Simulation summary

Within DFT-r2SCAN, a Sb-for-Nb substitution (Sb_Nb) (site 1 of 2) in orthorhombic Ti3Nb2VN6 (Pmm2) (substituted fraction x = 1/8) is found to have a unit-cell edge length a of 3.039 angstrom, a cell parameter along the b axis of 4.298 angstrom, a c lattice constant of 9.097 angstrom, a mean distance between the dopant and its 6 nearest neighbours of 2.142 angstrom and a relative change in volume per atom of 1.202 %. An Ag-for-Ni substitution (Ag_Ni) (site 3 of 4) in trigonal Co4Ni2Cu (P3m1) (with 25% silver) was studied in DFT-PBEsol, where its unit-cell edge length a equals 2.501 angstrom, its c lattice constant equals 28.50 angstrom, its mean distance between the dopant and its 12 nearest neighbours equals 2.630 angstrom and its relative change in volume per atom equals 4.990 %. Te substituting for S in K2Na2SSe (P4mm) (1 in 4) was studied in DFT-r2SCAN, where its unit-cell edge length a equals 4.721 angstrom, its c lattice constant equals 7.659 angstrom, its mean distance between the dopant and its 4 nearest neighbours equals 3.061 angstrom and its relative change in volume per atom equals 4.225 %. Within DFT-r2SCAN, orthorhombic Cu14ZnGe (Amm2) is found to have a unit-cell edge length a of 8.307 angstrom, a cell parameter along the b axis of 5.169 angstrom and a c lattice constant of 8.798 angstrom. Within DFT-r2SCAN, tetragonal Pd12CuSb3 (P4/mmm) is found to have a unit-cell edge length a of 3.993 angstrom and a c lattice constant of 15.79 angstrom. An In-for-Ti substitution (In_Ti) in trigonal ordered Hf0.25Zr0.5Ti0.25S2 (P3m1) (substituted fraction x = 1/4) was studied in r2SCAN+D3(BJ), where its unit-cell edge length a equals 3.630 angstrom, its c lattice constant equals 22.95 angstrom, its mean distance between the dopant and its 6 nearest neighbours equals 2.599 angstrom and its relative change in volume per atom equals 0.293 %. Within rVV10, Se substituting for S (site 4 of 5) in Ge4Sb4S5Te5 (P1) (1 in 10) is found to have a unit-cell edge length a of 4.120 angstrom, a cell parameter along the b axis of 7.093 angstrom, a c lattice constant of 17.74 angstrom, a mean distance between the dopant and its 3 nearest neighbours of 2.690 angstrom and a relative change in volume per atom of 0.503 %. Mn4AuSiC2 (P-6m2) was studied in DFT-r2SCAN, where its unit-cell edge length a equals 2.907 angstrom and its c lattice constant equals 12.42 angstrom. Within DFT-r2SCAN, δ-Pd2Al3 is found to have a unit-cell edge length a of 4.218 angstrom, a c lattice constant of 5.158 angstrom, a ρ of 6.137 g/cm³, an average nearest-neighbor distance ⟨d_NN⟩ of 2.531 angstrom and a closest atom–atom distance of 2.522 angstrom. In experiments on it, a = 4.21, c = 5.15 Å and the density is 6.132 g/cm³ (X-ray). YGa3Al2 (P-3m1) was studied in DFT-r2SCAN, where its unit-cell edge length a equals 4.520 angstrom and its c lattice constant equals 6.261 angstrom. A Ni-for-Li substitution (Ni_Li) in α-Li2O (substituted fraction x = 1/32) was studied in DFT-r2SCAN, where its unit-cell edge length a equals 4.593 angstrom, its mean distance between the dopant and its 4 nearest neighbours equals 2.075 angstrom and its relative change in volume per atom equals 1.298 %. Within DFT-PBEsol, a W-for-vanadium substitution (W_V) in tetragonal VNi2Ga (I4/mmm) (substituted fraction x = 1/8) is found to have a unit-cell edge length a of 3.924 angstrom, a mean distance between the dopant and its 14 nearest neighbours of 2.674 angstrom and a relative change in volume per atom of 0.885 %. orthorhombic Fe3Co7Pd2 (Pmmm) was studied in DFT-r2SCAN, where its unit-cell edge length a equals 2.571 angstrom, its cell parameter along the b axis equals 7.136 angstrom and its c lattice constant equals 7.745 angstrom. Within DFT-r2SCAN, rhombohedral Ta3W (R-3m) is found to have a unit-cell edge length a of 9.215 angstrom, a c lattice constant of 2.835 angstrom, a ρ of 17.36 g/cm³, an average nearest-neighbor distance ⟨d_NN⟩ of 2.823 angstrom and a closest atom–atom distance of 2.823 angstrom. Within r2SCAN+rVV10, GeS (P3m1) is found to have a unit-cell edge length a of 3.465 angstrom, a c lattice constant of 4.531 angstrom, a ρ of 3.689 g/cm³, an average nearest-neighbor distance ⟨d_NN⟩ of 2.413 angstrom and an average distance d_avg from S to the 3 nearest atoms of 2.413 angstrom. Experiment gives GeS (amorphous) a density of 3.31 g/cm³ (red-brown form, specific gravity). SrZnSb2 (I4/mmm) was studied in DFT-r2SCAN, where its unit-cell edge length a equals 4.395 angstrom and its c lattice constant equals 23.20 angstrom. Within DFT-r2SCAN, a La-for-Ra substitution (La_Ra) in cubic RaPo (Fm-3m) (substituted fraction x = 1/16) is found to have a unit-cell edge length a of 7.351 angstrom, a mean distance between the dopant and its 6 nearest neighbours of 3.434 angstrom and a relative change in volume per atom of -1.963 %. A Nb-for-Hf substitution (Nb_Hf) in trigonal HfNiCuIn (P-3m1) (substituted fraction x = 1/8) was studied in DFT-r2SCAN, where its unit-cell edge length a equals 4.310 angstrom, its c lattice constant equals 7.930 angstrom, its mean distance between the dopant and its 14 nearest neighbours equals 2.921 angstrom and its relative change in volume per atom equals -0.658 %. Within DFT-r2SCAN, a Fe-for-Mn substitution (Fe_Mn) in orthorhombic MnCoO4 (Imma) (substituted fraction x = 1/4) is found to have a unit-cell edge length a of 5.599 angstrom, a cell parameter along the b axis of 5.657 angstrom, a c lattice constant of 7.846 angstrom, a mean distance between the dopant and its 6 nearest neighbours of 1.857 angstrom and a relative change in volume per atom of -0.921 %. A Co-for-Fe substitution (Co_Fe) in Rh2O3(II)-type Fe2O3 (Pbcn) (substituted fraction x = 1/16) was studied in DFT-r2SCAN, where its unit-cell edge length a equals 7.437 angstrom, its cell parameter along the b axis equals 5.080 angstrom, its c lattice constant equals 5.233 angstrom, its mean distance between the dopant and its 6 nearest neighbours equals 1.942 angstrom and its relative change in volume per atom equals -1.375 %. Within DFT-r2SCAN, As substituting for S (site 4 of 5) in Cd4Hg3S5Se2 (Cm) (1 in 15) is found to have a unit-cell edge length a of 7.314 angstrom, a cell parameter along the b axis of 4.222 angstrom, a c lattice constant of 24.34 angstrom, a mean distance between the dopant and its 4 nearest neighbours of 2.561 angstrom and a relative change in volume per atom of 0.354 %. triclinic NbSe2IBr (P-1) was studied in r2SCAN+D3(BJ), where its unit-cell edge length a equals 6.783 angstrom, its cell parameter along the b axis equals 6.936 angstrom and its c lattice constant equals 7.715 angstrom. A Pb-for-Al substitution (Pb_Al) in cubic IrCuAl2 (Fm-3m) (substituted fraction x = 1/16) was studied in DFT-r2SCAN, where its unit-cell edge length a equals 6.028 angstrom, its mean distance between the dopant and its 8 nearest neighbours equals 2.736 angstrom and its relative change in volume per atom equals 2.861 %. Within DFT-HSE06, a C-for-Zn substitution (C_Zn) in hexagonal ZnTe (P6422) (substituted fraction x = 1/12) is found to have a unit-cell edge length a of 4.287 angstrom, a c lattice constant of 9.664 angstrom, a mean distance between the dopant and its 4 nearest neighbours of 2.484 angstrom and a relative change in volume per atom of -2.402 %. A Ca-for-Pt substitution (Ca_Pt) in trigonal PtTe2 (P-3m1) (substituted fraction x = 1/18) was studied in DFT-r2SCAN, where its unit-cell edge length a equals 4.051 angstrom, its c lattice constant equals 5.665 angstrom, its mean distance between the dopant and its 6 nearest neighbours equals 3.039 angstrom and its relative change in volume per atom equals 3.782 %. Within DFT-r2SCAN, a Sc-for-Y substitution (Sc_Y) in tetragonal YPd5Sn (P4/mmm) (with 12.5% scandium) is found to have a unit-cell edge length a of 4.094 angstrom, a c lattice constant of 7.466 angstrom, a mean distance between the dopant and its 12 nearest neighbours of 2.844 angstrom and a relative change in volume per atom of -0.583 %. Within DFT-r2SCAN, monoclinic ZrCu5Al7 (C2) is found to have a unit-cell edge length a of 9.929 angstrom, a cell parameter along the b axis of 8.507 angstrom and a c lattice constant of 5.055 angstrom. C11b MoGe2 was studied in DFT-r2SCAN, where its unit-cell edge length a equals 3.319 angstrom and its c lattice constant equals 8.191 angstrom. Measurements on MoGe2 (I4/mmm) find a = 3.313, c = 8.195 Å (β, X-ray diffraction). Within DFT-r2SCAN, a Hg-for-Cu substitution (Hg_Cu) in orthorhombic K4Cu2SbBi (Amm2) (substituted fraction x = 1/8) is found to have a unit-cell edge length a of 6.334 angstrom, a cell parameter along the b axis of 10.62 angstrom, a c lattice constant of 8.074 angstrom, a mean distance between the dopant and its 3 nearest neighbours of 2.864 angstrom and a relative change in volume per atom of 1.894 %. orthorhombic Fe2PtNi9 (Cmmm) was studied in DFT-r2SCAN, where its unit-cell edge length a equals 5.039 angstrom, its cell parameter along the b axis equals 15.13 angstrom, its c lattice constant equals 3.531 angstrom, its ρ equals 10.30 g/cm³, its average nearest-neighbor distance ⟨d_NN⟩ equals 2.468 angstrom and its average distance d_avg from Fe to the 12 nearest atoms equals 2.493 angstrom. A Ca-for-La substitution (Ca_La) (8-fold site) in monoclinic La2SiO5 (substituted fraction x = 1/8) was studied in DFT-HSE06, where its unit-cell edge length a equals 9.166 angstrom, its cell parameter along the b axis equals 7.828 angstrom, its c lattice constant equals 6.937 angstrom, its mean distance between the dopant and its 8 nearest neighbours equals 2.510 angstrom and its relative change in volume per atom equals -0.016 %. Within rVV10, monoclinic W2VSnS8 (Cm) is found to have a unit-cell edge length a of 24.88 angstrom, a cell parameter along the b axis of 3.306 angstrom and a c lattice constant of 5.969 angstrom.